First-principles data

Task: estimate the r2SCAN+rVV10//rev-vdW-DF2 result for the (100) surface plane of RuAl (space group Pm-3m) (outer planes as cut: Ru/Al/Ru/Al at depths of 0.0/1.5/3.0/4.5 Å) (remark: not checked against measurements).
Answer: specific surface energy (at mid-range chemical potentials) 4.23 J m⁻²

Task: estimate the HSE06 on r2SCAN geometries result for an O atom (bonded to 2 In and 1 Ga; 3.37 Å from the defect) at an O vacancy holding one H (charge -1; as H on metal; the missing O was bonded to 2 In and 1 Ga; nearest metals In at 1.4 Å, In at 1.9 Å, Ga at 2.2 Å, In at 3.4 Å and In at 3.4 Å) in amorphous indium-gallium oxide (2:1 In:Ga) (remark: such values missed their lab check; a learned potential made the glass; metals trap two of the electrons, and in HSE06 such forms are almost never as stable as charge +1).
Answer: ¹⁷O quadrupole coupling constant (C_Q) 5.90 MHz

Q: What does r2SCAN give for polar o-ZrO$_2$ with 3.12% of the cations replaced by Mg and 1.56% of the O sites left vacant as compensation ((111) film, +1% biaxial strain, Zr$_{31}$MgO$_{63}$ SQS cell, homogeneous polarization switching via the tetragonal phase) (remark: the same calculation in r2SCAN+rVV10 missed its lab check; real films switch at far lower fields)?
A: The ideal coercive field from the steepest point of the switching energy profile, forward is 8.1 MV/cm and the ideal coercive field from the steepest point of the switching energy profile, backward is 5.8 MV/cm.

Q: What does r2SCAN give for an O atom (bonded to 1 In, 1 Ga and 2 Zn; 2.88 Å from the defect) at an O vacancy (charge +2; the missing O was bonded to 1 In, 1 Ga and 1 Zn; nearest metals In at 2.5 Å, Zn at 2.7 Å, Ga at 2.8 Å, Zn at 3.0 Å and In at 3.1 Å) in amorphous InGaZnO4 of low density (5.24 g/cm³) (remark: such values missed their lab check; a learned potential made the glass)?
A: The ¹⁷O quadrupole coupling constant (C_Q) is -3.76 MHz and the η (EFG) is 0.02.

Q: What does ωB97X-D3(BJ) give for the gas-phase reaction CH3C(O)OH + Si(NH2)4 → NH3 + Si(NH2)3(OC(O)(CH3)) (second reactant: a molecular model of an amino group; surface modeled: silicon nitride)?
A: The d(H–N) of the new bond in the first product is 1.01 Å, the Mayer bond order of the new H-N bond in the first product is 1.00, the new Si–O bond length in the second product is 1.70 Å, the Si-O Mayer BO (bond formed, product 2) is 1.00 and the q$_{Hirshfeld}$(Si) in product 2 is 0.50 e.

Q: What does detailed balance with unit sticking on optB88-vdW//rev-vdW-DF2 give for AlI3 adsorbed on Al/Rh-terminated RhAl(110) (remark: the same calculation in rev-vdW-DF2 missed its lab check on binding energies; some starts fell apart, so it may be short-lived)?
A: The log10 k$_{des}$ (s⁻¹) at 200 °C is -13.9, the log10 k$_{des}$ (s⁻¹) at 300 °C is -8.6 and the log10 k$_{des}$ (s⁻¹) at 400 °C is -4.9.

Q: What does a mean-field microkinetic model on optB88-vdW//rev-vdW-DF2 (worse than guessing on published processes) give for two-step ruthenium thermal ALD on a Ru(0001) substrate with a (p-cymene)Ru(TMM)–O$_3$ pulse sequence (doses: 10 Pa for 2 s then 100 Pa for 10 s, with 5 s purges, cymene: p-cymene, tmm: trimethylenemethane) (remark: this model missed its lab check; the model has no sink for the precursor's carbon, so any that stays limits growth)?
A: The T$_{low}$ of the atomic layer deposition window, scanned from 50 to 400 °C is 300 °C.

Task: estimate the PBE0-D3(BJ)/SMD//B3LYP-D4 with no outer waters result for the aqueous conversion of [Ni(NO3)3(H2O)3]⁻ (octahedral, triplet, ligand bound by 3 O) to [Ni(NO3)3(H2O)]⁻ (octahedral, triplet, ligand bound by 5 O) (balanced by liquid water; ligand, in any protonation state: nitrate) (remark: not checked against measurements).
Answer: standard-state Gibbs free energy change (25 °C) 7.6 kJ/mol

Q: What does r2SCAN + Boltzmann transport with a constant mean free path give for BaGaGe (space group P6$_3$/mmc) (r2SCAN-optimized geometry) (remark: this method missed its lab check; a component's sign depends on the scattering that is assumed)?
A: The ordinary Hall coefficient for B ∥ a and ω$_{cτ}$ ≪ 1 at 295 K (R$_H$ < 0 for electrons) is -1.10 ×10⁻¹⁰ m³/C, the 295 K low-field ordinary Hall coefficient (B along c, electrons negative, holes positive) is -7.37 ×10⁻¹⁰ m³/C and the ordinary ⟨R$_H$⟩ (295 K, B → 0, orientation average) is -3.19 ×10⁻¹⁰ m³/C.

Task: estimate the B2GP-PLYP-D3(BJ)//ωB97X-D3(BJ) result for gaseous CMe (name: methylcarbon) (remark: not checked against measurements).
Answer: VIE 8.78 eV, adiabatic ionization energy 8.51 eV, vertical electron affinity 0.15 eV and vertical detachment energy (VDE) of the anion 0.63 eV

Task: estimate the ωB97X-D3(BJ) result for gaseous MoF6⁺ (doublet, cation of: molybdenum hexafluoride).
Answer: ZPE 0.383 eV, lowest normal-mode frequency (harmonic) 86 cm⁻¹ and highest vibrational frequency in the harmonic approximation 871 cm⁻¹

Q: What does r2SCAN with HSE06 band edges give for the point defect Sr$_\text{C}$ in 3C-SiC (growth conditions chosen to minimise the dopant's formation energy, chemical potentials of -0.88 eV (Sr) and -0.41 eV (C) referenced to the elements) (remark: not converged with the cell's size; not checked against measurements)?
A: The formation energy E$_f$ of the defect with charge +2 for a Fermi level at the top of the valence band is 8.52 eV, the formation energy E$_f$ of the defect with charge +1 for a Fermi level at the top of the valence band is 10.08 eV and the defect formation enthalpy with the Fermi energy at midgap is 10.74 eV.

Task: estimate the ωB97M(2)//PBE0-D3(BJ) result for the gas-phase reaction VOCl3 + NH3 → VOCl2(NH2) + HCl (remark: not checked against measurements).
Answer: enthalpy of reaction at 298 K 30.4 kJ/mol

Measurements on NiSi (Pnma) find a work function of 4.84 eV.
Task: estimate the RPBE//rev-vdW-DF2 result for the (201) surface plane of NiSi (space group Pnma) (outer planes as cut: Ni/Si/Ni/Ni at depths of 0.0/0.2/0.3/1.1 Å, axes: 5.2 × 3.4 × 5.6 Å) (remark: not checked against measurements).
Answer: vacuum work function 4.52 eV

Task: estimate the ωB97M-V/C-PCM//B3LYP-D4 result for the aqueous cleavage of the B-O bond of B(OH)2-OPO(OH)2 (a cluster model of borophosphosilicate glass) by water (3 further explicit waters, in pure water, associative path) (remark: this method missed its lab check; the change with temperature is unreliable).
Answer: per-bond log10 TST rate (rate in s⁻¹) in water alone at T = 80 °C 8.8 and per-bond log10 TST rate (rate in s⁻¹) in water alone at T = 160 °C 8.1

Q: What does r2SCAN give for V_O in amorphous In-Ga-Zn-O (In:Ga:Zn = 1:2:1 at. ratio) (remark: a learned potential made the glass; not checked against measurements)?
A: The spread (σ) between samples of the long-range migration energy barrier from the most stable site, charge +2 is 0.22 eV.

Task: estimate the DD-PBE0 on HSE06 geometries result for the C$_\text{Al}$-N$_\text{O}$ associate in alpha-Al$_2$O$_3$ (defect charge -1, electron spin 1/2, point symmetry ~C1) (remark: this charge is never the stable one).
Answer: integrated spin density summed over all Al sites 0.08 electrons, integrated spin density summed over all C sites 0.65 electrons, integrated spin density summed over all N sites 0.09 electrons and integrated spin density summed over all O sites 0.18 electrons

Task: estimate the ωB97M-V//ωB97X-D3(BJ) result for removal of a neutral OH fragment from SiCl$_3$(OH)⁺ in vacuum to leave SiCl$_3$⁺ (remark: not checked against measurements).
Answer: reaction energy for dissociation at 0 K 2.13 eV

Task: estimate the rev-vdW-DF2 result for the band of the symmetric C-H stretch of CH3 bonded to N (2 modes per cell) at the reacting site after the step O-H* + O-Hf(C5H5)(NMe2)2* → (O)2Hf(C5H5)(NMe2)* + HNMe2 (earlier: HfCp(NMe2)3 binds at O-H and loses NMe2 as HNMe2) on a-SiO$_2$ surface at a coverage of 4.1 OH/nm² (1.5 nm² supercell) (remark: not checked against measurements; one small patch, and a learned potential made the glass; the product may have lower forms).
Answer: out-of-plane IR intensity per cell 110 km/mol

Task: estimate the dielectric-dependent range-separated hybrid r2SCAN result for substitutional Cu on the Mo site in freestanding 2H-MoS$_2$ monolayer (remark: such values missed their lab check).
Answer: (-/2-) level relative to the valence band maximum 2.76 eV, (-/2-) level's depth below the conduction band minimum -0.01 eV and (-1/-2) charge transition level relative to the vacuum level -3.90 eV

Task: estimate the r2SCAN result for polar orthorhombic (Pca21) Hf0.5Zr0.5O2 ((101) film at 0% biaxial strain, one quasi-random Hf16Zr16O64 cell, single domain, axis 1 the long one and 3 along the polarization as counted from fluorite) (remark: not checked against measurements).
Answer: C11 375 GPa, C22 404 GPa, C33 395 GPa, C23 130 GPa, C13 108 GPa and C12 143 GPa

Task: estimate the ωB97M-V//ωB97X-D3(BJ) result for gaseous BH3(AsH3) (name: (arsine)trihydridoboron).
Answer: energy change on structural relaxation of the cation after vertical ionization -1.53 eV

Q: What does CCSD(T)//ωB97X-D3(BJ) give for electron-impact ion-pair formation from gas-phase GeH$_2$(NH$_2$)$_2$ yielding GeH$_2$(NH$_2$)⁺ and NH$_2$⁻ (remark: not checked against measurements)?
A: The thermochemical threshold at 0 K is 9.72 eV.

Q: What does HSE06 give for Hf$_{0.5}$Zr$_{0.5}$O$_2$:Si (6.25 cat%) in the monoclinic P21/c phase (zero pressure, one Hf$_{15}$Zr$_{15}$Si$_2$O$_{64}$ SQS) (remark: not checked against measurements)?
A: The theoretical E$_g$ (counting any defect levels) is 5.62 eV.

Task: estimate the harmonic transition-state theory on optB88-vdW//rev-vdW-DF2 result for ring scission of cyclo[CCCHCHCH]* giving the open chain CHCHCHCC* on Al-terminated Al$_3$Ta(110) (remark: the same calculation in rev-vdW-DF2 missed its lab check on barriers).
Answer: log10 of the forward rate constant in s⁻¹ at 200 °C -1.1, log10 of the forward rate constant in s⁻¹ at 300 °C 1.4, log10 of the forward rate constant in s⁻¹ at 400 °C 3.2 and log10 of the reverse rate constant in s⁻¹ at 300 °C 1.6

Q: What does r2SCAN give for the bcc-Mo(110)/B1-TaC(001)/bcc-Mo(110) trilayer with 4 atomic layers of TaC (stack listed bottom to top, 7:5:7 surface unit cells, maximum strain 0.8%, twist between close-packed rows of successive crystals 9° then 9°) (remark: an idealized interface)?
A: The lower Mo/TaC interfacial interlayer spacing is 2.18 Å, the shortest Mo–C interatomic distance at the lower Mo/TaC interface is 2.14 Å and the shortest Mo–Ta interatomic distance at the lower Mo/TaC interface is 2.63 Å.

Q: What does optB88-vdW//rev-vdW-DF2 give for atomic oxygen adsorbed on iridium (111) with oxygen preadsorbed at 5.8 atoms/nm² (1.03 nm² surface supercell) (remark: the same calculation in rev-vdW-DF2 missed its lab check on clean surfaces)?
A: The formation energy with H$_2$O(g) and H$_2$(g) as reference states is 0.82 eV and the adsorption energy difference from the bare surface (positive if weaker) is 0.42 eV.

Q: What does PBEsol on HSE06 geometries give for C on N's site next to interstitial H in wurtzite AlN (space group P63mc) (charge -1, spin 1/2, about Cs symmetry, nucleus: H with 1 C at 1.76 Å and 1 Al at 1.80 Å, part of the defect and with the most spin) (remark: this charge is never the stable one)?
A: The ¹H Fermi contact coupling is 627 MHz, the electron–nuclear dipolar coupling A$_{dip}$ of ¹H (A∥ = A$_{iso}$ + 2A_dip) is 5.55 MHz and the net unpaired spin inside the atomic Voronoi polyhedron is 0.369 electrons.

Task: estimate the transition-state theory on ωB97M(2)//PBE0-D3(BJ) result for the gas-phase reaction Mo(Me-amd)3 + NH3 → Mo(NH2)(Me-amd)2 + HMe-amd (Me-amd: N,N'-dimethylacetamidinato) (remark: not checked against measurements; the saddle lies below the separated products; a ground state's spin is unsure; the reactants first form a complex; the barrier from the reactants' complex may be much higher).
Answer: log10(k$_{obs}$/s⁻¹) under pseudo-first-order conditions, 100 Pa co-reactant, 200 °C -2.9, log10(k$_{obs}$/s⁻¹) under pseudo-first-order conditions, 100 Pa co-reactant, 300 °C -0.8 and log10(k$_{obs}$/s⁻¹) under pseudo-first-order conditions, 100 Pa co-reactant, 400 °C 0.8

Q: What does CCSD(T)//ωB97X-D3(BJ) give for the gas-phase dissociative ionization e⁻ + AlMe2(tBu) → AlMe2 + tBu⁺ + 2 e⁻ (remark: not checked against measurements)?
A: The thermochemical threshold at 0 K is 9.82 eV.

Task: estimate the r2SCAN-D4/SMD//B3LYP-D4 with no outer waters and a literature proton hydration energy result for the protolytic equilibrium [GeF$_3$(OH)(H$_2$O)$_2$] ⇌ H⁺ + [GeF$_3$(OH)$_2$]⁻ + H$_2$O in aqueous medium (remark: the same calculation in ωB97M-V/SMD missed its lab check; the method's mean absolute error on like measurements is 4.0 log units).
Answer: acid dissociation exponent at 25 °C -3.3

Task: estimate the r2SCAN + transition-state theory with r2SCAN vibrations result for Al$_2$Sc (space group Fd-3m) (off-stoichiometric, +0.2 at.% Al) (remark: this method missed its lab check on diffusion in compounds; a lower path may exist).
Answer: diffusion activation energy Q at 300 °C for net transport of entire formula units (not tracer diffusion) 2.74 eV, lg(D/(cm²/s)) for net, non-tracer transport of entire formula units, T = 100 °C -36.0, lg(D/(cm²/s)) for net, non-tracer transport of entire formula units, T = 300 °C -24.0, lg(D/(cm²/s)) for net, non-tracer transport of entire formula units, T = 400 °C -20.4, pre-exponential term in the Arrhenius fit of the net-transport diffusivity of entire formula units (not a tracer diffusivity) 1 cm²/s and ΔV* for diffusion of whole formula units (net transport, not tracer) 0.77 atomic volumes